Computed values

Formula	Space group	Theory	Remark	Formation energy [eV per atom]
GaInCu2Se2S2	Fmm2	LDA	-	-0.5
ScTi2N	Cmmm	r2SCAN+SOC	-	-1.0
AgIr2Sc3	P4/mmm	RPA@r2SCAN	-	-0.8
Ge2S3	C2/m	r2SCAN+rVV10	-	-0.3
AlTl3Ca2	Cm	BEEF-vdW	-	-0.2
Ga2MgS3Te	P1	rMS-RPBEl	-	-0.7
HgZnAg2Cs2Se4	C222	PBEsol	doubtful: it relaxed to a cell whose proportions differ from the given one's by over 8%	-0.6
Tl2LaRbI6	R3	SevenNet-0 (machine-learned potential)	-	-1.3